DFT results

Within DFT-r2SCAN, AlPd3Zr2 (#194) is found to have an interband part of Im ε(ω) at a photon energy of 0.5 eV of 96, an interband part of Im ε(ω) at a photon energy of 0.75 eV of 66, an interband part of Im ε(ω) at a photon energy of 1 eV of 47, an interband part of Im ε(ω) at a photon energy of 1.25 eV of 36, an interband part of Im ε(ω) at a photon energy of 1.5 eV of 29 and an interband part of Im ε(ω) at a photon energy of 2 eV of 19.

Within DFT-r2SCAN, AuHf2In (#123) is found to have an interband part of Im ε(ω) at a photon energy of 0.5 eV of 46, an interband part of Im ε(ω) at a photon energy of 0.75 eV of 47, an interband part of Im ε(ω) at a photon energy of 1 eV of 43, an interband part of Im ε(ω) at a photon energy of 1.25 eV of 31, an interband part of Im ε(ω) at a photon energy of 1.5 eV of 21 and an interband part of Im ε(ω) at a photon energy of 2 eV of 12.

Within DFT-r2SCAN, ZrRh3Ge2 (P63/mmc) is found to have an interband part of Im ε(ω) at a photon energy of 0.5 eV of 36, an interband part of Im ε(ω) at a photon energy of 0.75 eV of 25, an interband part of Im ε(ω) at a photon energy of 1 eV of 28, an interband part of Im ε(ω) at a photon energy of 1.25 eV of 21, an interband part of Im ε(ω) at a photon energy of 1.5 eV of 22 and an interband part of Im ε(ω) at a photon energy of 2 eV of 15.

FePd6Y (#123) was studied in DFT-r2SCAN, where its interband part of Im ε(ω) at a photon energy of 0.5 eV equals 39, its interband part of Im ε(ω) at a photon energy of 0.75 eV equals 39, its interband part of Im ε(ω) at a photon energy of 1 eV equals 38, its interband part of Im ε(ω) at a photon energy of 1.25 eV equals 39, its interband part of Im ε(ω) at a photon energy of 1.5 eV equals 28 and its interband part of Im ε(ω) at a photon energy of 2 eV equals 18.

Within DFT-r2SCAN, BPt5Y2 (#8) is found to have an interband part of Im ε(ω) at a photon energy of 0.5 eV of 50, an interband part of Im ε(ω) at a photon energy of 0.75 eV of 47, an interband part of Im ε(ω) at a photon energy of 1 eV of 39, an interband part of Im ε(ω) at a photon energy of 1.25 eV of 39, an interband part of Im ε(ω) at a photon energy of 1.5 eV of 27 and an interband part of Im ε(ω) at a photon energy of 2 eV of 20.

Within DFT-r2SCAN, Y2PdGe3 (P6/mmm) is found to have an interband part of Im ε(ω) at a photon energy of 3 eV of 16 and an interband part of Im ε(ω) at a photon energy of 5 eV of 7.8.

Within DFT-r2SCAN, Pd2ScZn3 (#191) is found to have an interband part of Im ε(ω) at a photon energy of 3 eV of 13 and an interband part of Im ε(ω) at a photon energy of 5 eV of 4.4.

Within DFT-r2SCAN, Al15Ge4Ni3 (#229) is found to have an interband part of Im ε(ω) at a photon energy of 3 eV of 27 and an interband part of Im ε(ω) at a photon energy of 5 eV of 6.5.

Within DFT-r2SCAN, SnTaV2 (#123) is found to have an interband part of Im ε(ω) at a photon energy of 0.5 eV of 41, an interband part of Im ε(ω) at a photon energy of 0.75 eV of 23, an interband part of Im ε(ω) at a photon energy of 1 eV of 31, an interband part of Im ε(ω) at a photon energy of 1.25 eV of 25, an interband part of Im ε(ω) at a photon energy of 1.5 eV of 31 and an interband part of Im ε(ω) at a photon energy of 2 eV of 30.

Within DFT-r2SCAN, Au5Eu (#191) is found to have an interband part of Im ε(ω) at a photon energy of 3 eV of 7.4 and an interband part of Im ε(ω) at a photon energy of 5 eV of 5.2.

Within DFT-r2SCAN, Ga6RuSr (#123) is found to have an interband part of Im ε(ω) at a photon energy of 0.5 eV of 74, an interband part of Im ε(ω) at a photon energy of 0.75 eV of 56, an interband part of Im ε(ω) at a photon energy of 1 eV of 41, an interband part of Im ε(ω) at a photon energy of 1.25 eV of 27, an interband part of Im ε(ω) at a photon energy of 1.5 eV of 24 and an interband part of Im ε(ω) at a photon energy of 2 eV of 14.

Within DFT-r2SCAN, Sc4Au3Zn (R-3m) is found to have an interband part of Im ε(ω) at a photon energy of 3 eV of 8.6 and an interband part of Im ε(ω) at a photon energy of 5 eV of 7.3.

Sb3SnZr5 (#193) was studied in DFT-r2SCAN, where its interband part of Im ε(ω) at a photon energy of 0.5 eV equals 53, its interband part of Im ε(ω) at a photon energy of 0.75 eV equals 54, its interband part of Im ε(ω) at a photon energy of 1 eV equals 42, its interband part of Im ε(ω) at a photon energy of 1.25 eV equals 32, its interband part of Im ε(ω) at a photon energy of 1.5 eV equals 26 and its interband part of Im ε(ω) at a photon energy of 2 eV equals 18.

Within DFT-r2SCAN, YGa3 (R-3m) is found to have an interband part of Im ε(ω) at a photon energy of 0.5 eV of 78, an interband part of Im ε(ω) at a photon energy of 0.75 eV of 69, an interband part of Im ε(ω) at a photon energy of 1 eV of 53, an interband part of Im ε(ω) at a photon energy of 1.25 eV of 46, an interband part of Im ε(ω) at a photon energy of 1.5 eV of 49 and an interband part of Im ε(ω) at a photon energy of 2 eV of 34.

Within DFT-r2SCAN, TaNi2Ir (Amm2) is found to have an interband part of Im ε(ω) at a photon energy of 3 eV of 25 and an interband part of Im ε(ω) at a photon energy of 5 eV of 12.

NiPtTaTi (#99) was studied in DFT-r2SCAN, where its interband part of Im ε(ω) at a photon energy of 0.5 eV equals 51, its interband part of Im ε(ω) at a photon energy of 0.75 eV equals 58, its interband part of Im ε(ω) at a photon energy of 1 eV equals 44, its interband part of Im ε(ω) at a photon energy of 1.25 eV equals 27, its interband part of Im ε(ω) at a photon energy of 1.5 eV equals 25 and its interband part of Im ε(ω) at a photon energy of 2 eV equals 25.